{"formula": "gaseous MnCp(CO)2(CNMe)", "case": "name: dicarbonyl(cyclopentadienyl)(methyl isocyanide)manganese", "xc": "binary-encounter-Bethe (BEB) theory on Hartree-Fock orbitals with an ωB97M-V threshold", "remark": "not checked against measurements; its ionization threshold is unsure", "8 eV total electron ionisation (EI) cross-section [Å²]": 0.170, "10 eV total electron ionisation (EI) cross-section [Å²]": 0.815, "12 eV total electron ionisation (EI) cross-section [Å²]": 1.75, "15 eV total electron ionisation (EI) cross-section [Å²]": 3.33, "20 eV total electron ionisation (EI) cross-section [Å²]": 7.59, "30 eV total electron ionisation (EI) cross-section [Å²]": 15.3}